DFT results

Calculations on the O atom (of those within 4 Å) whose 1s level changes most at an O vacancy (charge +2) in amorphous InGaZnO4 (cooled at 3 K/ps) with r²SCAN with a full core hole (remark: such values missed their lab check; a learned potential made the glass; some sites aren't minima in HSE06; some sites include a lasting rearrangement of the glass) yield a 38-site average of the O K-shell photoabsorption threshold E<sub>th</sub> (0.25 Mb crossing, 1 eV smearing, calibrated to the experimental ZnO peak position) of 531.78 eV, an onset energy E<sub>onset</sub> of the O K absorption edge at 0.25 Mb (smallest of 38 site values, 1 eV broadening, calibrated against the measured ZnO peak) of 530.17 eV, a maximum O K-edge absorption onset over 38 sites (cross-section threshold 0.25 Mb, 1 eV broadening, calibrated to the measured ZnO peak) of 532.61 eV, a spread (1 s.d.) of the X-ray absorption onset at the oxygen K edge among 38 sites of 0.56 eV, an onset energy of oxygen K-shell absorption (0.25 Mb crossing, 1 eV spectral broadening, calibrated with the measured ZnO peak, average of the 4 atoms with bonds to 2 In and 2 Ga) of 532.29 eV and a photon energy at which the O K-edge absorption cross-section rises to 0.25 Mb (mean of the 5 sites where the absorber is bonded to 2 In, 1 Ga and 1 Zn, 1 eV broadening, calibrated on the experimental ZnO peak) of 531.96 eV.